First-principles data

We ran revTPSS on the (11-20) face of rhombohedral CrFrSe2 (R3m, No. 160) (3.9 Å thick film) and found that its work function is 3.1 eV.
When the (001) face of monoclinic Au2Y3Ge4 (C2/m, No. 12) (16.0 Å thick film) is calculated with PBEsol, the work function is 4.0 eV.